{"compound": "Sc2IrGa3", "space_group": "P63/mmc", "method": "r2SCAN", "ρλ along the worst axis [×10⁻¹⁶ Ω m²]": 164}
{"compound": "YbMnGe", "space_group": "Pnma", "method": "r2SCAN", "net magnetization [Bohr magnetons per atom]": 0.0}
{"compound": "La3Pd4Ge2Si2", "space_group": "Immm", "method": "r2SCAN", "volume-normalised absorption cross-section of a small spherical particle in water over 400–700 nm [μm²/μm³]": 20, "volume-normalised absorption cross-section of a small spherical particle in water over 700–1350 nm [μm²/μm³]": 8.0}
{"compound": "MgIr2Ge", "space_group": "Cmcm", "method": "r2SCAN", "first-neighbor distance r(Ir–Ge) [Å]": 2.48, "first-neighbor distance r(Mg–Ir) [Å]": 2.79}
{"compound": "SrPd3Si2", "space_group": "P6/mmm", "method": "r2SCAN", "lightness in the CIE L*a*b* color space": 76, "a*": 0.00, "colour coordinate b*": 7, "CIELAB chroma": 7}
{"compound": "SrZn2Al6", "space_group": "P4/mmm", "method": "r2SCAN", "remark": "metallic, and in good metals electrons carry most of the heat", "B/G": 2.27, "longitudinal sound velocity [km/s]": 5.45, "transverse sound velocity [km/s]": 2.87, "average sound velocity [km/s]": 3.21, "Debye temperature TD [K]": 362, "glass limit of κ_lat [W/(m K)]": 0.89}
{"compound": "Ca5Sn2", "space_group": "Cccm", "method": "r2SCAN", "imaginary part of the dielectric constant due to interband transitions at 0.5 eV": 8.0, "imaginary part of the dielectric constant due to interband transitions at 0.75 eV": 9.8, "imaginary part of the dielectric constant due to interband transitions at 1 eV": 12, "imaginary part of the dielectric constant due to interband transitions at 1.25 eV": 11, "imaginary part of the dielectric constant due to interband transitions at 1.5 eV": 12, "imaginary part of the dielectric constant due to interband transitions at 2 eV": 24}
{"compound": "PtInSb", "space_group": "P4/nmm", "method": "r2SCAN", "formation energy from the elements [eV per atom]": -0.4}
{"compound": "TmPaSe4", "space_group": "C2/m", "method": "HSE06", "remark": "4f levels left out", "theoretical band gap [eV]": 1.9}
{"compound": "Na3Fe2Se4", "space_group": "Pnma", "method": "r2SCAN", "average net Bader charge per Na atom [e]": 0.86, "average net Bader charge per Fe atom [e]": 0.95, "average net Bader charge per Se atom [e]": -1.12}
{"compound": "BaGaF5", "space_group": "P212121", "method": "r2SCAN", "B/G": 1.78, "longitudinal sound velocity [km/s]": 3.98, "transverse sound velocity [km/s]": 2.25, "average sound velocity [km/s]": 2.51, "Debye temperature TD [K]": 310, "glass limit of κ_lat [W/(m K)]": 0.82}
{"compound": "Sc8Ni2Ru", "space_group": "C2/m", "method": "r2SCAN", "imaginary part of the dielectric constant due to interband transitions at 3 eV": 16, "imaginary part of the dielectric constant due to interband transitions at 5 eV": 6.1}
{"compound": "KTb2CuS4", "space_group": "Cmcm", "method": "HSE06", "remark": "4f levels left out", "theoretical direct gap Eg^dir [eV]": 2.04}
{"compound": "V4Mn3Ni", "space_group": "Pmmm", "method": "r2SCAN", "volume-normalised absorption cross-section of a small spherical particle in water over 400–700 nm [μm²/μm³]": 11, "volume-normalised absorption cross-section of a small spherical particle in water over 700–1350 nm [μm²/μm³]": 5.6}
{"compound": "RbLuMnSe3", "space_group": "Cmcm", "method": "r2SCAN+rVV10", "E above hull [meV atom⁻¹]": 0.0, "cohesive energy per atom [eV per atom]": 4.46, "mass density [g/cm3]": 5.53}
{"compound": "LaAg(SO4)2", "space_group": "P-3m1", "method": "r2SCAN shifted to the HSE06 gap", "RI (long-wavelength limit)": 1.65, "ion-clamped dielectric constant": 2.71, "n(589 nm)": 1.66, "birefringence in the long-wavelength limit": 0.015, "birefringence at 589 nm": 0.015, "Abbe value": 65}
{"compound": "Ba4CaIr3O12", "space_group": "C2/m", "method": "HSE06", "theoretical band gap [eV]": 0.2}
{"compound": "CuC8H16S4Br", "space_group": "I4", "method": "r2SCAN+rVV10", "energy offset between the first and second valence bands [eV]": 0.68}
{"compound": "Ba3SnNb2O9", "space_group": "P-3m1", "method": "r2SCAN", "volume [Å³/atom]": 15}
{"compound": "YPdAl3", "space_group": "P21/m", "method": "r2SCAN", "volume-normalised absorption cross-section of a small spherical particle in water over 400–700 nm [μm²/μm³]": 15, "volume-normalised absorption cross-section of a small spherical particle in water over 700–1350 nm [μm²/μm³]": 5.9}
{"compound": "CaAgAu2Ga", "space_group": "I-4m2", "method": "r2SCAN", "imaginary part of the dielectric constant due to interband transitions at 3 eV": 4.9, "imaginary part of the dielectric constant due to interband transitions at 5 eV": 4.7}
{"compound": "Hf2TiB2", "space_group": "Immm", "method": "r2SCAN", "volume [Å³/atom]": 14}
{"compound": "ordered Rb0.8K0.2H", "space_group": "Immm", "method": "r2SCAN+rVV10", "formation energy from the elements [eV per atom]": -0.3}
{"compound": "Fe3OF5", "space_group": "Cmmm", "method": "HSE06", "size of the largest magnetic moment inside any iron atomic sphere [Bohr magnetons]": 3.90}
{"compound": "La3Au4Zn2", "space_group": "C2/m", "method": "r2SCAN", "average Bader volume of La [Å3]": 22.1, "average Bader volume of Au [Å3]": 27.6, "average Bader volume of Zn [Å3]": 17.7}
{"compound": "Ca3MgIn", "space_group": "Cmcm", "method": "r2SCAN", "reflectance at a wavelength of 450 nm [%]": 47, "reflectance at a wavelength of 550 nm [%]": 55, "reflectance at a wavelength of 633 nm [%]": 63, "reflectance at a wavelength of 650 nm [%]": 65}
{"compound": "RbF2", "space_group": "I4/mmm", "method": "r2SCAN", "largest on-site spin moment (sphere-integrated) [Bohr magnetons]": 0.48}
{"compound": "Rb2PbNp2Se6", "space_group": "C2/m", "method": "r2SCAN+rVV10", "first-neighbor distance r(Np–Se) [Å]": 2.84, "first-neighbor distance r(Pb–Se) [Å]": 3.07, "first-neighbor distance r(Rb–Se) [Å]": 3.42}
{"compound": "Na8Mn4O11", "space_group": "P1", "method": "r2SCAN+U", "first-neighbor distance r(Mn–O) [Å]": 1.90, "first-neighbor distance r(Na–O) [Å]": 2.22}
{"compound": "BaAg2OsCl8", "space_group": "P-1", "method": "r2SCAN+rVV10", "electron effective mass in a direction tilted 5 degrees from the a axis [m_e]": 6.4, "me* (5° from c*) [m_e]": 15}
{"compound": "RaAg2SiS4", "space_group": "I222", "method": "r2SCAN", "volume [Å³/atom]": 24}
{"compound": "RbNaLaBr5", "space_group": "C2/c", "method": "r2SCAN+rVV10", "absolute value of eQV_zz/h at the sodium nucleus [MHz]": 1.27, "frequency of the uppermost Na NQR line [MHz]": 0.660, "principal component of the electric field gradient at the lanthanum site [×10²¹ V/m²]": 6.54, "asymmetry parameter of the electric field gradient at La": 0.87, "absolute value of eQV_zz/h at the lanthanum nucleus [MHz]": 32.6, "frequency of the uppermost La NQR line [MHz]": 6.41}